DFT results

PBEsol predicts that LuAsO4 (space group I41/amd) has a formation energy of -2.42 eV/atom.
PBEsol gives Zr2AgCu (space group P4/mmm, no. 123) an elastic Debye temperature of 292.8 K.
HSE06 predicts that Cd4S2SeTe (space group C2/m) has a volume of 22.9 Å³/atom.
r2SCAN+D3(BJ) gives TiSn3SSe7 (space group P3m1) (remark: without LO-TO splitting) a highest zone-center phonon frequency of 328 cm-1.
PET-OMAD-S+D3(BJ) (machine-learned potential) gives MoCl6 (space group P-31m) (at 2 GPa) (remark: without LO-TO splitting) a highest zone-center phonon frequency of 403 cm-1.
PBEsol gives LuSbSe (space group I4/mmm, no. 139) (remark: doubtful: differences from other cells or methods may come from unequal k-meshes, smearings or other settings) a lowest optical phonon at the zone centre (negative if imaginary) of 45.15 cm⁻¹.
PBEsol predicts that Sn6SiO8 (space group F-43m, no. 216) has a formation energy of -1.64 eV/atom.
PBEsol gives Be3CdZn2Te6 (space group P3m1, no. 156) a formation energy of -0.32 eV/atom.
evGW0@r2SCAN predicts that CsH2N (space group P21/m, no. 11) has a calculated band gap of 4.61 eV.
PBEsol predicts that EuB2 (space group I4/mmm, no. 139) (remark: not the ground state) has an elastic constant C33 of 208.0 GPa, an elastic constant C44 of -155.5 GPa and a largest spin moment on one atom of 6.296 μB.
GW (G0W0 from PBEsol) predicts that BeGaAlTe4 (space group I-4, no. 82) (+1.6% biaxial strain in the (001) plane, other dimensions held) has a calculated band gap of 1.93 eV.
optB88-vdW predicts that Rb2KTcO4 (space group I-4, no. 82) has a volume of 20.0 Å³/atom.